Simulation summary

Ge, substitutional Cr dopant, at the measured lattice, charge 0, spin 1, about Td symmetry, nucleus: Cr with 4 Ge at 2.47 to 2.48 Å, part of the defect and with the most spin by DD-PBE0 on HSE06 geometries (remark: transition-metal guests' couplings missed their lab check; may be spin-contaminated; the orbital term is left out, and may be large) -> isotropic ⁵³Cr hyperfine coupling constant 10.8 MHz, ⁵³Cr dipolar hyperfine coupling A<sub>dip</sub> (A∥ = A<sub>iso</sub> + 2A_dip) 0.00 MHz
cubic diamond (C), substitutional Cr dopant, charge 0, spin 1, about Td symmetry, nucleus: Cr with 12 C at 1.78 to 2.57 Å, part of the defect and with the most spin by PBEsol on HSE06 geometries (remark: transition-metal guests' couplings missed their lab check; the orbital term is left out, and may be large) -> isotropic ⁵³Cr hyperfine coupling constant 9.66 MHz, ⁵³Cr dipolar hyperfine coupling A<sub>dip</sub> (A∥ = A<sub>iso</sub> + 2A_dip) 0.00 MHz
tetragonal SrTiO<sub>3</sub> in I4/mcm, Cr substitutional on Ti, charge -1, spin 3/2, about C1 symmetry, nucleus: Cr with 6 O at 1.97 to 1.99 Å, part of the defect and with the most spin by DD-PBE0 on HSE06 geometries (remark: transition-metal guests' couplings missed their lab check; some of the distortion may be the host's own; its structure isn't quite that of the measured centre; the orbital term is left out, and may be large) -> isotropic ⁵³Cr hyperfine coupling constant 29.4 MHz, ⁵³Cr dipolar hyperfine coupling A<sub>dip</sub> (A∥ = A<sub>iso</sub> + 2A_dip) -0.04 MHz
argutite (GeO<sub>2</sub>), Cr substitutional on Ge, charge 0, spin 1, about D2h symmetry, nucleus: Cr with 6 O at 1.89 to 1.90 Å, part of the defect and with the most spin by PBEsol on HSE06 geometries (remark: transition-metal guests' couplings missed their lab check; the orbital term is left out, and may be large) -> isotropic ⁵³Cr hyperfine coupling constant 26.6 MHz, ⁵³Cr dipolar hyperfine coupling A<sub>dip</sub> (A∥ = A<sub>iso</sub> + 2A_dip) -9.14 MHz